DFT results

With HSE06 hybrid DFT, we obtain for Se on Si's site next to interstitial Ni in diamond cubic Si (Fd-3m) (charge +1, spin 1/2, about Cs symmetry, nucleus: Ni with 5 Si at 2.31 to 2.41 Å and 1 Se at 2.43 Å, part of the defect, 4.6 Å from the atom with the most spin) (remark: transition-metal guests' couplings missed their lab check; probably depends on the cell's size) a principal ⁶¹Ni hyperfine value (smallest in size) of -151 MHz, a principal ⁶¹Ni hyperfine value (middle in size) of -160 MHz, a principal ⁶¹Ni hyperfine value (largest in size) of -163 MHz and a core-polarization part of the isotropic ⁶¹Ni hyperfine coupling of 1.21 MHz.

With HSE06 on r2SCAN geometries, we obtain for an O atom (bonded to 1 Ga and 2 Zn; 3.90 Å from the defect) at interstitial H (charge +1; as a hydroxyl; nearest metals Ga at 2.3 Å, Ga at 2.5 Å, Zn at 2.6 Å, Ga at 2.6 Å and Zn at 3.1 Å) in amorphous gallium zinc oxide with an atomic Ga:Zn ratio of 5:1 (remark: such values missed their lab check; a learned potential made the glass) a quadrupole coupling C_Q of ¹⁷O of 4.94 MHz.

With LAK ΔSCF on r2SCAN geometries, we obtain for an O atom (bonded to 2 Hf at 2.06 to 2.11 Å and 1 Zr at 2.07 Å; 2.4 Å from the defect's centre; 3.6 Å into the orthorhombic Hf0.5Zr0.5O2 from the electrode's outer plane that the polarization points away from) at F on O's site (1.4 Å outside the electrode's outer plane that the polarization points away from) in a stack of o-phase Hf$_{0.5}$Zr$_{0.5}$O$_2$ MIM stack with TiN(111) as both electrodes (remark: atoms' shifts narrowly missed their lab check; one small model of the interface; atoms move off their sites; the stack's own moments are left out) a core-level O 1s binding-energy shift (relative to the same atom without the defect) of -0.08 eV.

Calculations on a Mg$_{\mathrm{Si}}$ center in 3C-carborundum (spin state with total moment 1 μB for defect charge -1 and 0 μB for defect charge -2) with HSE06 + one-dimensional multiphonon theory (remark: from an extrapolated curve; other routes probably dominate; such values missed their lab check badly, and real capture can be far faster) yield a direct multiphonon capture cross-section at 300 K (hole capture at charge -2) of 1.3e-16 cm², a direct multiphonon capture cross-section at 150 K (hole capture at charge -2) of 2e-16 cm², a direct multiphonon capture cross-section at 450 K (hole capture at charge -2) of 1.6e-16 cm², a direct multiphonon capture coefficient at 300 K (hole capture at charge -2) of 1.2e-09 cm³/s and an activation energy of the capture cross-section near 300 K (hole capture at charge -2) of 0.00 eV.

With r2SCAN+rVV10, we obtain for the band of the antisymmetric C-H stretch of CH2 bonded to two C (mixed with the C-H stretch of CH bonded to two C and Ir; 3 modes per cell) at the reacting site after the step O-H* + Ir(EtCp)(cod) → O-Ir(cod)* + EtCpH (cod = 1,5-cyclooctadiene) on α-cristobalite SiO2(101) with 4.9 single silanols per nm² (1.6 nm² cell) (remark: such values missed their lab check in r2SCAN+rVV10; the product may have lower forms) a harmonic wavenumber (intensity-weighted mean) of 3074 cm-1, an anharmonic wavenumber (Morse estimate) of 2942 cm-1 and a harmonic wavenumber with D in place of H of 2274 cm-1.

Calculations on an O atom (neighbours In at 2.06 Å (which has 5 O), In at 2.09 Å (4 O), In at 2.14 Å (6 O); 3.53 Å from the defect) at an O vacancy (charge +2; the missing O was bonded to 3 In; nearest metals In at 2.5 Å, In at 2.6 Å, In at 2.9 Å, Ga at 3.1 Å and In at 3.2 Å) in amorphous indium gallium oxide with an atomic In:Ga ratio of 3:1 (broadening of 1 eV, energy axis shifted so the ZnO peak matches experiment) with LAK with a full core hole on r2SCAN geometries (remark: not checked against measurements; a learned potential made the glass; includes a lasting rearrangement of the glass) yield a peak cross-section of the O K-edge absorption (1st of 5 peaks) of 0.91 Mb, a peak cross-section of the O K-edge absorption (2nd of 5 peaks) of 0.61 Mb, a peak cross-section of the O K-edge absorption (3rd of 5 peaks) of 0.49 Mb, a peak cross-section of the O K-edge absorption (4th of 5 peaks) of 0.40 Mb and a peak cross-section of the O K-edge absorption (5th of 5 peaks) of 0.44 Mb.

Calculations on an O atom (neighbours Zn at 1.93 Å (which has 4 O), Zn at 1.97 Å (3 O), In at 2.21 Å (5 O), In at 2.49 Å (5 O); 2.77 Å from the defect) at an O vacancy with one H 2.2 Å away (charge -1; as H on metal; the missing O was bonded to 2 In and 1 Zn; the metals nearest to the vacant site are In at 1.6 Å, In at 1.8 Å, Zn at 2.3 Å, In at 3.2 Å and In at 3.3 Å) in amorphous indium zinc oxide with an atomic In:Zn ratio of 1:1 with HSE06 on r2SCAN geometries (remark: such values missed their lab check; a learned potential made the glass; the structure isn't a minimum in HSE06; it may ionize in a larger cell; metals trap two of the electrons, and in HSE06 such forms are almost never as stable as charge +1) yield a quadrupole coupling C_Q of ¹⁷O of 2.87 MHz and a field-gradient asymmetry η of 0.30.

Calculations on the Zn$_{\mathrm{Ga}}$–Fe$_{\mathrm{Ga}}$ pair in beta-gallia (C2/m) (lowest-energy configuration for each charge state) with DD-r2SCAN (remark: the supercell may bias an open shell's anisotropy; not checked against measurements) yield a lowest principal value of the elastic dipole (positive if it expands the crystal) (charge -1, Fermi level at the valence band top) of 5.3 eV, a middle principal value of the elastic dipole (positive if it expands the crystal) (charge -1, Fermi level at the valence band top) of 5.9 eV and a highest principal value of the elastic dipole (positive if it expands the crystal) (charge -1, Fermi level at the valence band top) of 6.4 eV.

With HSE06 on r2SCAN geometries, we obtain for an O atom (bonded to 1 In and 3 Zn; 3.34 Å from the defect) at an O vacancy holding two H (charge +2; as one H on metal and a hydroxyl; the missing O was bonded to 3 In and 1 Zn; nearest metals Zn at 1.9 Å, In at 2.1 Å, In at 2.2 Å, Ga at 3.7 Å and In at 3.8 Å) in amorphous mixed oxide of indium, gallium and zinc in the atomic proportions 2:1:2 (remark: such values missed their lab check; a learned potential made the glass) a quadrupole coupling C_Q of ¹⁷O of 2.91 MHz.

Calculations on V_O near the interface of SiO$_2$ on Si$_{0.5}$Ge$_{0.5}$(001), Si$_{0.5}$Ge$_{0.5}$ lattice-matched in plane to Si (0.9 Å into the Si0.5Ge0.5 from interface 1, total charge 0, reaction: Si-Si + HF → Si-F + H-Si) with r2SCAN + harmonic transition-state theory (remark: one path at one site in one model; only H's modes are counted, with one too many at the saddle; no tunnelling; not checked against measurements) yield a kinetic isotope effect on the reverse rate, hydrogen over deuterium (at 125 °C) of 1.0 and a kinetic isotope effect on the reverse rate, hydrogen over deuterium (at 400 °C) of 1.0.

Calculations on one He atom in vitreous MgSiO$_3$ (lowest-energy interstitial site of one cell, centre 2.64 Å from the nearest pristine host atom, shortest contact with the host He···O 2.67 Å) with rev-vdW-DF2 on r2SCAN+rVV10 geometries (remark: not checked against measurements; a learned potential made the glass) yield a solution energy (from the free gas, negative if bound) of 0.04 eV.

Calculations on the gas-phase protolysis W(OH)2Br3 + H2O → W(OH)3Br2 + HBr with transition-state theory with Eckart tunneling on PBE0-D3(BJ)//ωB97X-D3(BJ) (remark: the same calculation in ωB97M-V missed its lab check on rates; strong spin-orbit coupling is left out) yield a log10 of the rate constant in cm³ molecule⁻¹ s⁻¹ (100 °C, high-pressure limit) of -15.9, a log10 of the rate constant in cm³ molecule⁻¹ s⁻¹ (200 °C, high-pressure limit) of -15.4, a log10 of the rate constant in cm³ molecule⁻¹ s⁻¹ (300 °C, high-pressure limit) of -15.1 and a log10 of the rate constant in cm³ molecule⁻¹ s⁻¹ (400 °C, high-pressure limit) of -14.8.